Rb2NaNiF6 (I4/mmm)
functional: GGA-PBEsol
width W of the frontier d bands: 1.81 eV
strongest hopping in the frontier d bands: 0.032 eV
spread of the frontier d orbitals' levels: 1.58 eV

Cu3TiCl6 (P31m), bands: r2scan
functional: r2SCAN meta-GGA
width W of the frontier d bands: 0.42 eV
strongest hopping in the frontier d bands: 0.070 eV
dimensions in which the strong hoppings join the ions: 1
spread of the frontier d orbitals' levels: 0.11 eV

LiTiCl4 (I-4m2)
functional: GGA-PBEsol
width W of the frontier d bands: 1.30 eV
strongest hopping in the frontier d bands: 0.156 eV
spread of the frontier d orbitals' levels: 0.07 eV

Sr2FeO3Br (P4/nmm), bands: r2scan
functional: r2SCAN meta-GGA
width W of the frontier d bands: 4.89 eV
strongest hopping in the frontier d bands: 0.498 eV
spread of the frontier d orbitals' levels: 2.27 eV

MoF3 (R-3c)
functional: GGA-PBEsol
width W of the frontier d bands: 1.41 eV
strongest hopping in the frontier d bands: 0.202 eV
spread of the frontier d orbitals' levels: 0.08 eV

Cu(NO3)2 (C2/c)
functional: GGA-PBEsol
width W of the frontier d bands: 1.33 eV
strongest hopping in the frontier d bands: 0.158 eV
spread of the frontier d orbitals' levels: 0.00 eV

O3-NaCrO2 (R-3m), bands: r2scan
functional: r2SCAN meta-GGA
width W of the frontier d bands: 1.39 eV
strongest hopping in the frontier d bands: 0.207 eV
spread of the frontier d orbitals' levels: 0.15 eV

MoPoCl2 (C2/m), bands: r2scan
functional: r2SCAN meta-GGA
width W of the frontier d bands: 1.37 eV
strongest hopping in the frontier d bands: 0.196 eV
dimensions in which the strong hoppings join the ions: 3
spread of the frontier d orbitals' levels: 0.18 eV

RbPdF4 (P4/mmm), bands: r2scan
functional: r2SCAN meta-GGA
width W of the frontier d bands: 5.18 eV
strongest hopping in the frontier d bands: 0.668 eV
spread of the frontier d orbitals' levels: 2.95 eV

ScCrF5 (C2/c), bands: r2scan
functional: r2SCAN meta-GGA
width W of the frontier d bands: 1.72 eV
strongest hopping in the frontier d bands: 0.072 eV
spread of the frontier d orbitals' levels: 1.27 eV

KCuAlF6 (P4mm), bands: pbesol
functional: GGA-PBEsol
width W of the frontier d bands: 2.96 eV
strongest hopping in the frontier d bands: 0.390 eV
spread of the frontier d orbitals' levels: 1.04 eV

layered LiCrO2 (R-3m)
functional: GGA-PBEsol
width W of the frontier d bands: 1.77 eV
strongest hopping in the frontier d bands: 0.265 eV
spread of the frontier d orbitals' levels: 0.07 eV

Bi2CuO4 (Pnnm), bands: r2scan
functional: r2SCAN meta-GGA
width W of the frontier d bands: 0.61 eV
strongest hopping in the frontier d bands: 0.095 eV
spread of the frontier d orbitals' levels: 0.00 eV

Li4ZnFe3O8 (R-3m)
functional: GGA-PBEsol
width W of the frontier d bands: 3.19 eV
strongest hopping in the frontier d bands: 0.330 eV
spread of the frontier d orbitals' levels: 1.92 eV

LaCrO4 (P21/c), bands: r2scan
functional: r2SCAN meta-GGA
width W of the frontier d bands: 0.63 eV
strongest hopping in the frontier d bands: 0.075 eV
dimensions in which the strong hoppings join the ions: 2
spread of the frontier d orbitals' levels: 0.11 eV

RbCuF4 (I4/mcm)
functional: GGA-PBEsol
width W of the frontier d bands: 2.05 eV
strongest hopping in the frontier d bands: 0.371 eV
spread of the frontier d orbitals' levels: 0.38 eV

CsVCl3 (P63/mmc)
functional: GGA-PBEsol
width W of the frontier d bands: 2.95 eV
strongest hopping in the frontier d bands: 0.587 eV
spread of the frontier d orbitals' levels: 1.19 eV